When Ge substituting for Hf (next to 6 S) in HfSSe in P-3m1 (1 in 8) is calculated with r2SCAN+D3(BJ), the cell parameter a is 3.665 Å, the lattice parameter c is 12.06 Å, the doped-site bond distance d$_{avg}$, averaged over the 6 nearest neighbours is 2.470 Å and the ΔV$_{atom}$/V$_{atom}$ is -1.155 %. We ran PBE on Pd-site Cd in rhombohedral PdNi in R$\bar{3}$m (5.56% Cd) and found that its cell parameter a is 2.697 Å, its lattice parameter c is 25.64 Å, its doped-site bond distance d$_{avg}$, averaged over the 12 nearest neighbours is 2.747 Å and its ΔV$_{atom}$/V$_{atom}$ is 0.822 %. We ran PBEsol on rhombohedral ordered Ga$_{0.5}$Al$_{0.5}$P in R3m and found that its cell parameter a is 3.857 Å and its lattice parameter c is 18.89 Å. When C-site B in hexagonal Ta$_{3}$C$_{2}$Si in P6$_{3}$/mmc (25% B) is calculated with r2SCAN, the cell parameter a is 3.201 Å, the doped-site bond distance d$_{avg}$, averaged over the 6 nearest neighbours is 2.253 Å and the ΔV$_{atom}$/V$_{atom}$ is 1.399 %. When Si substituting for Ga in ScGa2AlN4 in P-42m (1 in 8) is calculated with PBEsol, the cell parameter a is 4.558 Å, the lattice parameter c is 4.522 Å, the doped-site bond distance d$_{avg}$, averaged over the 4 nearest neighbours is 1.786 Å and the ΔV$_{atom}$/V$_{atom}$ is -0.793 %. We ran PBE on trigonal CdMn$_{3}$Se$_{4}$ in P3m1 (under +2.4% of biaxial strain in the (0001) plane) and found that its cell parameter a is 4.356 Å and its lattice parameter c is 13.40 Å. We ran PBE on rhombohedral NiAl (nickel monoaluminide) in R$\bar{3}$m (under +1.6% of biaxial strain in the (0001) plane ({111} on the underlying cubic axes)) and found that its cell parameter a is 2.775 Å and its lattice parameter c is 11.61 Å. When S-site Se in rhombohedral NaBiS$_{2}$ (sodium bismuth sulfide) in R$\bar{3}$m (1 in 14) is calculated with r2SCAN, the cell parameter a is 4.055 Å, the lattice parameter c is 20.32 Å, the doped-site bond distance d$_{avg}$, averaged over the 6 nearest neighbours is 2.946 Å and the ΔV$_{atom}$/V$_{atom}$ is 0.883 %.